Task: estimate the DFT (PBE) result for TaMo5N6 in C2/m (at 2 GPa).
Answer: calculated energy band gap 0.00 eV